Simulation summary

Task: estimate the RPBE result for a Ti adatom on Ni(111) (remark: the same calculation in r2SCAN+rVV10 missed its lab check on metal adatoms).
Answer: atomic adsorption energy with respect to the isolated atom (negative means binding) -4.891 eV

Task: estimate the rev-vdW-DF2 result for Cu/Ru(0001) (single adatom, 1 ML H in fcc hollows) (remark: the same calculation in r2SCAN+rVV10 missed its lab check on metal adatoms).
Answer: atomic adsorption energy with respect to the isolated atom (negative means binding) -2.422 eV